Calculated properties

| compound | space group | case | functional | remark | result |
|---|---|---|---|---|---|
| tetragonal copper dialuminide | I4/mcm | F trapped at a vacancy of Cu, relative to the defect-free crystal, F adjacent to 2 Al, HF as F source and H2 as by-product, pure Cu as reservoir for the removed Cu | PBEsol on rescaled r2SCAN geometries | not checked against measurements; a site further from the vacancy may bind it more | solution energy (without zero-point energy) 1.14 eV; solution energy (with zero-point energy from r2SCAN) 1.08 eV |
| an extra Ru atom in hydrogenated amorphous silicon carbide (SiC:H) with 42% H | - | charge +2, Fermi level at mid-gap, mean over cells' lowest sites | r2SCAN+rVV10 on r2SCAN geometries | not checked against measurements; the glass is a bond-switching model | solution energy (against bulk Ru) 4.10 eV; solution energy (against a free Ru atom) -2.57 eV |
| cubic rhodium | Fm-3m | I_{i} defect, I absorbed from I2 gas into its preferred site, coordinated to 6 Rh | DFT-r2SCAN | not checked against measurements; the small cell strains the interstitial, raising its energy | solution energy (without zero-point energy) 8.39 eV; solution energy (with zero-point energy) 8.43 eV |
| cubic vanadium | Im-3m | O_{i} defect, O absorbed from O2 gas into its preferred site, coordinated to 6 V | PBEsol on rescaled r2SCAN geometries | the same calculation in r2SCAN missed its lab check on heats of solution; run without spin, though r2SCAN would give the crystal moments | solution energy (without zero-point energy) -4.57 eV; solution energy (with zero-point energy from r2SCAN) -4.53 eV |
| amorphous SiO2 of ordinary density, built by bond switching | - | one Ne atom, at one cell's lowest site, centred 3.04 Å from the nearest atom of the undisturbed glass, closest contact Ne to O 3.05 Å | rev-vdW-DF2 on r2SCAN+rVV10 geometries | not checked against measurements; the glass is a bond-switching model | solution energy (from the free gas, negative if bound) -0.11 eV |
| trigonal diniobium nitride | P-31m | W_{Nb} defect, chemical potentials bounded by the elemental phases or spontaneous vacancy formation, competing compounds not considered | PBEsol on r2SCAN geometries | not checked against measurements | solution energy (Nb-rich, W from bulk W) 1.21 eV; solution energy (N-rich, W from bulk W) -0.40 eV |
| amorphous sp²-bonded BN | - | one HCl molecule, at one cell's lowest site, centred 3.25 Å from the nearest atom of the undisturbed glass, closest contact H to N 2.16 Å | PBE0-D3(BJ) on r2SCAN+rVV10 geometries | not checked against measurements; the glass is a bond-switching model; for the intact gas, which may also react with the glass | solution energy (from the free gas, negative if bound) -0.59 eV |
| organosilicate glass (SiCOH) with one methyl group to each Si (modelled as Si22C22O33H66) | - | one CO2 molecule, at one cell's lowest site, centred 2.42 Å from the nearest atom of the undisturbed glass, closest contact O to H 2.48 Å | r2SCAN+rVV10 | not checked against measurements; the glass is a bond-switching model | solution energy (from the free gas, negative if bound) -0.42 eV; zero-point correction to the solution energy 0.02 eV |